Q: What does DFT-HSE06 give for GaZn2Ti in No. 123 (constrained to the VZn2Ga lattice)?
A: The density of states within about 0.2 eV of the Fermi level is 0.277 states/eV per atom and the mean Fermi velocity is 6.825 10⁵ m/s.

Task: estimate the DFT-HSE06 result for SrAgCuZn in R3m.
Answer: density of states within about 0.2 eV of the Fermi level 0.395 states/eV per atom and mean Fermi velocity 8.544 10⁵ m/s

Task: estimate the rMS-RPBEl result for Ag2Rh3Sb in No. 164 (under biaxial strain of +2.4% in the (0001) plane, other dimensions fixed).
Answer: density of states within about 0.2 eV of the Fermi level 0.963 states/eV per atom

Q: What does WC give for Ag4PdNi in No. 47?
A: The density of states within about 0.2 eV of the Fermi level is 0.498 states/eV per atom.

Q: What does DFT-HSE06 give for RuRh2Zn in Cmmm?
A: The density of states within about 0.2 eV of the Fermi level is 0.634 states/eV per atom and the mean Fermi velocity is 5.439 10⁵ m/s.

Q: What does revTPSS give for AuCaSb in No. 186?
A: The density of states within about 0.2 eV of the Fermi level is 0.107 states/eV per atom.

Q: What does DFT-r2SCAN give for SrZn5 in F-43m?
A: The density of states within about 0.2 eV of the Fermi level is 0.347 states/eV per atom.

Q: What does DFT-r2SCAN give for RhRuTi2 in No. 225?
A: The density of states within about 0.2 eV of the Fermi level is 0.889 states/eV per atom, the mean Fermi velocity is 3.371 10⁵ m/s, the shear modulus (Hill average) is 69.96 GPa, the Young's modulus (Hill average) is 189.5 GPa, the elastic constant C11 is 292.5 GPa and the elastic constant C12 is 179.5 GPa.

Task: estimate the DFT-r2SCAN result for TaNi6Ga in P4/mmm.
Answer: density of states within about 0.2 eV of the Fermi level 0.232 states/eV per atom

Q: What does DFT-r2SCAN give for W8Hg in I4/mmm (+3.6% uniaxial strain along [001])?
A: The density of states within about 0.2 eV of the Fermi level is 0.713 states/eV per atom, the energy relative to the unstrained cell is 20.00 meV/atom and the uniaxial stress, positive in tension is 10.63 GPa.

Task: estimate the DFT-PBEsol result for MgNiRuZr in No. 216 (constrained to the ZrRuNiIn lattice).
Answer: density of states within about 0.2 eV of the Fermi level 0.377 states/eV per atom, mean Fermi velocity 3.331 10⁵ m/s and resistivity times mean free path, ρλ (mean over directions) 26.27 10⁻¹⁶ Ω m²

Q: What does DFT-PBEsol give for TlEr2La in No. 123 (remark: doubtful)?
A: The density of states within about 0.2 eV of the Fermi level is 3.796 states/eV per atom.

Task: estimate the LDA (VWN) result for PdPtY2P2 in No. 187.
Answer: density of states within about 0.2 eV of the Fermi level 0.394 states/eV per atom

Q: What does SCAN give for Ni2RuMgC in No. 123?
A: The density of states within about 0.2 eV of the Fermi level is 0.271 states/eV per atom.

Task: estimate the r2SCAN+SOC result for CuNiLaCa in No. 38 (-4.5% [001] uniaxial strain, lateral dimensions fixed).
Answer: density of states within about 0.2 eV of the Fermi level 0.704 states/eV per atom and mean Fermi velocity 3.639 10⁵ m/s

Q: What does r2SCAN+D3(BJ) give for BaAgO2 in Cmcm (on the lattice of BaRhO2)?
A: The density of states within about 0.2 eV of the Fermi level is 0.584 states/eV per atom.